At the r2SCAN meta-GGA level, the strontium palladium fluoride SrPdF6 [No. 166] shows an orientationally averaged electronic relative permittivity ε_r,∞ of 2.921, an orientationally averaged refractive index in the long-wavelength limit of 1.709 and a refractive index difference n_e − n_o of 0.124.

According to DD-r²SCANH, ScInW2O8 [P-3m1] (remark: doubtful: the result may owe much to the strain of another method's geometry) has a calculated bandgap energy of 5.95 eV.